Within PBE+U, Ti2Mn3O8 (space group Cmce) is found to have a largest atomic spin magnetic moment of 4.580 μ_B.

Within DFT (PBEsol), MnFe2Co3 (space group Cmmm) is found to have a largest atomic spin magnetic moment of 3.061 μ_B.